DFT results

| formula | space group | theory | result |
|---|---|---|---|
| hexagonal PdMo₄Zr₉ | P6₃/mmc | DFT (r2SCAN) | shortest Zr–Pd distance 2.70 Å; Mo–Mo nearest-neighbor distance 2.71 Å; shortest Zr–Mo distance 2.89 Å |
| trigonal AlMn₂O₆ | P-31m | r²SCAN+U | shortest Mn–O distance 1.88 Å; shortest Al–O distance 1.93 Å |
| Cs2TlInF6 | Fm-3m | DFT (r2SCAN) | shortest In–F distance 2.08 Å; shortest Tl–F distance 2.65 Å; shortest Cs–F distance 3.36 Å |
| post-perovskite sodium nickel trifluoride | - | r²SCAN+U | shortest Ni–F distance 1.99 Å; shortest Na–F distance 2.26 Å |
| monoclinic TiLiKS₃ | C2/c | DFT (r2SCAN) | shortest Ti–S distance 2.21 Å; shortest Li–S distance 2.46 Å; shortest K–S distance 3.26 Å |
| tetragonal Ag₈Cu₄Sr | I4/mmm | DFT (r2SCAN) | Cu–Cu nearest-neighbor distance 2.58 Å; shortest Cu–Ag distance 2.66 Å; Ag–Ag nearest-neighbor distance 2.78 Å; shortest Sr–Ag distance 3.23 Å |
| C12H20O2 | P21 | r²SCAN+rVV10 | shortest H–O distance 0.99 Å; shortest C–H distance 1.08 Å; C–C nearest-neighbor distance 1.34 Å |
| orthorhombic NiMnLa₂Si₄ | Amm2 | DFT (r2SCAN) | shortest Ni–Si distance 2.40 Å; Si–Si nearest-neighbor distance 2.40 Å; shortest Mn–Si distance 2.41 Å; shortest La–Si distance 3.18 Å |
| tetragonal RuLiAs | P4/nmm | DFT (r2SCAN) | shortest Ru–As distance 2.44 Å; shortest Li–As distance 2.67 Å |
| orthorhombic SnRbGeTe₃ | Cmcm | r²SCAN+rVV10 | shortest Ge–Te distance 2.65 Å; shortest Sn–Te distance 3.09 Å; shortest Rb–Te distance 3.70 Å |
| trigonal CsYSe₂O₈ | P-3 | DFT (r2SCAN) | shortest Se–O distance 1.62 Å; shortest Y–O distance 2.24 Å; shortest Cs–O distance 3.28 Å |
| triclinic TcCoO₄Br | P-1 | r²SCAN+U+rVV10 | shortest Tc–O distance 1.68 Å; shortest Co–O distance 2.04 Å; shortest Co–Br distance 2.48 Å |
| monoclinic ordered ScHf₀.₅Ti₀.₅As₂ | P2/m | DFT (r2SCAN) | shortest Ti–As distance 2.65 Å; shortest Hf–As distance 2.69 Å; shortest Sc–As distance 2.70 Å |
| orthorhombic Ga₈Zn₃Sr₃ | Immm | DFT (r2SCAN) | Ga–Ga nearest-neighbor distance 2.63 Å; shortest Zn–Ga distance 2.65 Å; shortest Sr–Ga distance 3.17 Å |
| triclinic C₁₁H₂₃Cl₂NSi₂Ti | P-1 | r²SCAN+rVV10 | shortest H–C distance 1.08 Å; shortest N–Si distance 1.78 Å; shortest N–Ti distance 1.88 Å; shortest Ti–Cl distance 2.27 Å |
| orthorhombic AuSr₅As₂O | Cmc2₁ | r²SCAN+rVV10 | shortest Sr–O distance 2.41 Å; shortest Au–As distance 2.99 Å; shortest Sr–As distance 3.05 Å |
| rhombohedral Ni₂Fe₃TiP₆O₂₄ | R3 | r²SCAN+U | shortest P–O distance 1.51 Å; shortest Ti–O distance 1.87 Å; shortest Fe–O distance 1.91 Å; shortest Ni–O distance 2.11 Å |
| Pt4Cu3Al | I4/mmm | DFT (r2SCAN) | shortest Pt–Al distance 2.61 Å; shortest Pt–Cu distance 2.61 Å |
| trigonal CsTcS₂O₈ | P-3 | DFT (r2SCAN) | shortest S–O distance 1.45 Å; shortest Tc–O distance 2.07 Å; shortest Cs–O distance 3.10 Å |
| monoclinic PoAt₂Br₆ | C2/c | r²SCAN+rVV10 | shortest Po–Br distance 2.61 Å; shortest At–Br distance 2.77 Å |
| hexagonal ordered Cr₂In₀.₅Al₀.₅C | P-6m2 | DFT (r2SCAN) | shortest Cr–C distance 2.01 Å; shortest Cr–Al distance 2.74 Å; shortest Cr–In distance 2.90 Å |
| tetragonal CaSr₁₁ | P4/mmm | DFT (r2SCAN) | shortest Sr–Ca distance 4.21 Å; Sr–Sr nearest-neighbor distance 4.21 Å |
| monoclinic Y₃CS₂ | C2/m | DFT (r2SCAN) | shortest Y–C distance 2.53 Å; shortest Y–S distance 2.70 Å |
| monoclinic Ag₃Y₂HoS₆ | C2/m | r²SCAN+rVV10 | shortest Ho–S distance 2.72 Å; shortest Y–S distance 2.74 Å; shortest Ag–S distance 2.78 Å |
| AmSi2 | I41/amd | DFT (r2SCAN) | Si–Si nearest-neighbor distance 2.31 Å; shortest Am–Si distance 3.08 Å |
| tetragonal MgScLa₆ | P4/mmm | DFT (r2SCAN) | La–La nearest-neighbor distance 3.64 Å; shortest La–Sc distance 3.64 Å; shortest La–Mg distance 3.65 Å |
| trigonal tristrontium diantimonide | P-3m1 | r²SCAN+rVV10 | shortest Sr–Sb distance 3.29 Å |
| Pa2N3F | C2/m | DFT (r2SCAN) | shortest Pa–N distance 2.21 Å; shortest Pa–F distance 2.46 Å |
| triclinic C₁₉H₁₀AuClF₄NPS | P-1 | r²SCAN+rVV10 | shortest Au–P distance 2.22 Å; shortest Au–Cl distance 2.29 Å |
| orthorhombic Au₂RbSbSe₄ | I222 | r²SCAN+rVV10 | shortest Au–Se distance 2.43 Å; shortest Sb–Se distance 2.52 Å; shortest Rb–Se distance 3.59 Å |
| monoclinic MoCdLi₂F₈ | C2/m | r²SCAN+U | shortest Mo–F distance 1.92 Å; shortest Li–F distance 1.93 Å; shortest Cd–F distance 2.11 Å |
| monoclinic RhLi₃O₄ | C2/m | DFT (r2SCAN) | shortest Rh–O distance 1.88 Å; shortest Li–O distance 2.00 Å |